Computed values

crystal  case  functional  remark  result
OH-terminated amorphous SiO2 (4.1 OH nm⁻²)  band of the Si-O stretch of OH bonded to Si (one mode per cell) at the reacting site after the step O-H* + (O)2Hf(NEtMe)2* → (O)3Hf(NEtMe)* + HNEtMe (earlier: Hf(NEtMe)4 binds at O-H and loses NEtMe as HNEtMe, then the grafted group loses NEtMe as HNEtMe to another O-H), 1.5 nm² cell  GGA-PBEsol  one small patch, and a learned potential made the glass; the product may have lower forms  average length of the bonds undergoing the stretching vibration 1.606 angstrom
Ge(111) slab with a single H atom adsorbed on every top-layer atom  band of the antisymmetric Hf-N stretch of N bonded to two C and Hf (mixed with the rock of CH3 bonded to N; symmetric N-C stretch of CH3 bonded to N; 2 modes per cell) at the reacting site after the step Ge-H* + Hf(NMe2)4 → Ge-Hf(NMe2)3* + HNMe2, 1.2 nm² cell  r2SCAN+rVV10  the product may have lower forms  average length of the bonds undergoing the stretching vibration 2.008 angstrom; Cartesian force constant of the bonded pair projected onto the bond axis 20.0 eV/Å²; proportion of the band due to the named motion 48 %